HSE run on wurtzite GaN (P63mc), Ge on Ga's site next to Mn on Ga's site, charge +1, spin 2, about C1 symmetry, nucleus: Ga with 4 N at 1.93 to 1.97 Å, 3.18 Å from the atom with the most spin finished: ⁶⁹Ga nuclear quadrupole coupling eQV_zz/h = 7.73 MHz, electric field gradient asymmetry parameter = 0.76, spin density integrated over the atom's Voronoi cell = 0.009 electrons, s-projected spin magnetization within the atom's PAW sphere = 0.004 electrons, p-orbital spin population in the atom's PAW sphere = 0.007 electrons